Compound; Symmetry; System; Method; Remark; Result
ordered GaSe0.5S0.5; -; 2D sheet; PBE; doubtful; conduction band minimum below the vacuum level 4.10 eV
Be3Na2S4; P-6m2, No. 187; biaxial ε_∥ = +1.2%, (0001) plane; PET-OMat-S (machine-learned potential); -; volume 20.9 Å³ per atom
Ge4SSe2Te; Pm, No. 6; uniaxial strain ε = +4.5% along [001]; rev-vdW-DF2; -; "distance from sulfur to the furthest atom in its first coordination sphere 2.531 angstrom; average lateral strain -0.668 %"
ordered Mg0.5Cd0.5Te; P3m1, No. 156; biaxial ε_∥ = -1.5%, (0001) plane; PBEsol; without LO-TO splitting; highest phonon wavenumber at q = 0 (without LO–TO splitting) 252 cm-1
CoFe2Pd; P-6m2, No. 187; -; revPBE; -; "DOS near E_F (about ±0.2 eV) 1.218 states/eV per atom; mean Fermi speed 2.359 10⁵ m/s; electron spin polarization in an energy window around E_F -74.47 %; maximum site-projected spin moment 2.679 Bohr magnetons"
MoSi3O8; P-4m2; at 12 GPa; PBE; -; volume 9.4 Å³ per atom
Si2CGe; Pmn2_1, No. 31; -; revPBE+D3(BJ)+SOC; -; DOS near E_F (about ±0.2 eV) 0.134 states/eV per atom
ordered TiSi0.625Ge0.375; Pm, No. 6; uniaxial strain ε = +3% along [010]; PBE; -; "DOS near E_F (about ±0.4 eV) 0.696 states/eV per atom; energy relative to the unstrained structure 3.788 meV per atom; uniaxial stress (tension positive) 2.631 GPa"